Computed values

Ba<sub>3</sub>InZr<sub>2</sub>O<sub>9</sub> (P-3m1, #164)
functional: r2SCAN
mean atomic volume: 15.1 A^3/atom